Calculated properties

When monoclinic Ga2AlAsSe3 (space group Cm, #8) is calculated with r2SCAN+rVV10, the shear modulus G is 31 GPa and the elastic modulus is 77 GPa. We ran r2SCAN+rVV10 on CuCd2GaSe4 (space group I-4) and found that its shear modulus G is 21 GPa and its elastic modulus is 57 GPa. When Hf5TiN5 (space group C2/m) is calculated with r2SCAN meta-GGA, the shear modulus G is 139 GPa and the elastic modulus is 351 GPa. When ZrPdAs (space group Pmmn) is calculated with r2SCAN meta-GGA, the shear modulus G is 61 GPa and the elastic modulus is 162 GPa. We ran r2SCAN+rVV10 on rhombohedral CuGePS (space group R3m, #160) and found that its shear modulus G is 46 GPa and its elastic modulus is 119 GPa. We ran r2SCAN meta-GGA on tetragonal Ba2CuWO6 (space group I4/mmm, #139) and found that its shear modulus G is 64 GPa and its elastic modulus is 165 GPa. When rock-salt chromium nitride (space group Fm-3m, #225) is calculated with r2SCAN+rVV10, the shear modulus G is 196 GPa and the elastic modulus is 475 GPa. Experiment gives it a Young's modulus of 400 GPa (298 K). We ran r2SCAN meta-GGA on Pt7CrN16 (space group R-3) and found that its shear modulus G is 181 GPa and its elastic modulus is 451 GPa.